According to DFT (r2SCAN), Cd₂Pb₈Te₃SSe₆ (No. 6) (remark: doubtful: it includes the strain energy of another functional's geometry) has a mixing energy relative to Pb₄CdS₂Se₃ and Pb₄CdTe₂Se₃ in the R3m structure of 5.159 meV atom⁻¹.

According to DFT (PBEsol), Cd₂Pb₈TeS₃Se₆ (No. 6) (remark: doubtful: the cell and its end members may not have kept one structure) has a mixing energy relative to Pb₄CdS₂Se₃ and Pb₄CdTe₂Se₃ in the R3m structure of 9.882 meV atom⁻¹.